GGA-PBEsol run on Hf₃PdNi₂Al₃ (101̄0) surface (P6̄2m, no. 189), film 6.0 angstroms in thickness finished: surface energy = 2.43 J/m2
r2SCAN+rVV10 run on Cu₂AsSe₂S (010) surface (Cmc2₁, no. 36), film 11.0 angstroms in thickness (remark: doubtful: it includes the strain energy of another functional's geometry) finished: surface energy = 0.23 J/m2
r2SCAN+D3(BJ)-ATM run on Fr₂RbLuF₆ (110) surface (Fm3̄m, no. 225), film 13.6 angstroms in thickness finished: surface energy = 0.34 J/m2
LDA run on ScZnSn (010) surface (Pnma, no. 62), film 8.6 angstroms in thickness (remark: doubtful: it includes the strain energy of another functional's geometry) finished: surface energy = 1.49 J/m2